Calculated properties

compound & case & method & remark & thermodynamic threshold energy at 0 K [eV] \\
\hline
gas-phase dissociative electron attachment e⁻ + Si(iPr)Cl2 → Si(iPr)Cl⁻ + Cl & - & ωB97M-V//ωB97X-D3(BJ) & not checked against measurements & 2.48 \\
gas-phase EI fragmentation GeHBr3 + e⁻ → [GeHBr2]⁺ + Br + 2e⁻ & - & r2SCAN-D4//ωB97X-D3(BJ) & not checked against measurements & 11.26 \\
electron attachment to an isolated TaCl4(NC4H8) molecule with dissociation into neutral TaCl4 and the NC4H8⁻ anion & ligand: pyrrolidino & B2GP-PLYP-D3(BJ)//ωB97X-D3(BJ) & not checked against measurements & 3.07 \\
gas-phase reaction e + AlCl2(NSi2H6) → AlCl2 + NSi2H6⁺ + 2e with rearrangement of the cation & - & CCSD(T)//ωB97X-D3(BJ) & not checked against measurements & 10.65 \\
the gas-phase dissociative ionization e⁻ + SeCl(NH2) → SeCl⁺ + NH2 + 2 e⁻ & - & PBE0-D3(BJ)//ωB97X-D3(BJ) & not checked against measurements & 11.86 \\
the gas-phase dissociative electron attachment e⁻ + B2(OH)4 → HOBB(OH)2⁻ + OH & parent molecule: tetrahydroxydiboron & ωB97M-V//ωB97X-D3(BJ) & not checked against measurements; a ground state's spin is unsure & 6.21 \\
gas-phase negative ion formation via e⁻ + TiCl3(OH) → TiCl2(OH) + Cl⁻ & - & r2SCAN-D4//ωB97X-D3(BJ) & not checked against measurements & 0.66 \\
gas-phase ion-pair formation e⁻ + Si(allyl)Me3 → Si(allyl)Me2⁺ + CH3⁻ + e⁻ & - & ωB97M-V//ωB97X-D3(BJ) & not checked against measurements & 9.65 \\
gas-phase ion-pair production with cation rearrangement (e⁻ + TiH3(SH) → TiH3⁺ + SH⁻ + e⁻) & - & PBE0-D3(BJ)//ωB97X-D3(BJ) & not checked against measurements & 8.05 \\
gas-phase dissociative electron attachment e⁻ + SbMe2(iPr) → SbMe(iPr) + CH3⁻ & - & B2GP-PLYP-D3(BJ)//ωB97X-D3(BJ) & not checked against measurements & 2.52 \\
gas-phase dissociative ionization e⁻ + InMe(OtBu) → InMe⁺ + OtBu + 2 e⁻ & - & PBE0-D3(BJ)//ωB97X-D3(BJ) & not checked against measurements & 9.19 \\
the gas-phase dissociative ionization e⁻ + IrCl(PF3)2 → Ir(PF3)2 + Cl⁺ + 2 e⁻ & - & ωB97M-V//ωB97X-D3(BJ) & not checked against measurements & 17.41 \\
the gas-phase dissociative electron attachment e⁻ + B(SiMe3)Cl2 → BCl2 + SiMe3⁻ & - & B2GP-PLYP-D3(BJ)//ωB97X-D3(BJ) & not checked against measurements & 3.03 \\
gas-phase negative ion formation via e⁻ + TiCl3I → TiCl3 + I⁻ & - & PBE0-D3(BJ)//ωB97X-D3(BJ) & not checked against measurements & -0.59 \\
the gas-phase dissociative ionization e⁻ + SeH(NMe2) → Se(NMe2)⁺ + H + 2 e⁻ & - & ωB97M-V//ωB97X-D3(BJ) & not checked against measurements & 10.47 \\
dissociative ionization of gaseous C2H5F to CH2F⁺ + CH3 + 2e⁻ by electron impact & parent molecule: fluoroethane & CCSD(T)//ωB97X-D3(BJ) & - & 12.90 \\
gas-phase EI fragmentation pathway InCl(PH3) + e⁻ → In(PH3) + Cl⁺ + 2e⁻ & - & ωB97M-V//ωB97X-D3(BJ) & not checked against measurements & 17.53 \\
gas-phase dissociative electron attachment e⁻ + SiH3Et → SiH3⁻ + C2H5 & - & ωB97M-V//ωB97X-D3(BJ) & not checked against measurements & 2.18 \\
gas-phase negative ion formation via e⁻ + SiHFI → SiHF + I⁻ & - & PBE0-D3(BJ)//ωB97X-D3(BJ) & not checked against measurements & -0.82 \\
gas-phase EI fragmentation SiF(NH2) + e⁻ → [Si(NH2)]⁺ + F + 2e⁻ & - & CCSD(T)//ωB97X-D3(BJ) & not checked against measurements & 13.16 \\
dissociative electron attachment to gas-phase IrI producing Ir⁻ and I & - & CCSD(T)//ωB97X-D3(BJ) & not checked against measurements & 0.91 \\
gas-phase dissociative electron attachment e⁻ + MoCl(OMe) → Mo(OMe)⁻ + Cl & - & CCSD(T)//ωB97X-D3(BJ) & not checked against measurements & 3.52 \\
the gas-phase dissociative ionization e⁻ + Ga(EtCp) → Ga + EtCp⁺ + 2 e⁻ & - & r2SCAN-D4//ωB97X-D3(BJ) & not checked against measurements; a ground state's spin is unsure & 11.24 \\
the gas-phase dissociative ionization e⁻ + Se(vinyl)2 → Se(vinyl) + C2H3⁺ + 2 e⁻ & - & B2GP-PLYP-D3(BJ)//ωB97X-D3(BJ) & not checked against measurements & 11.61 \\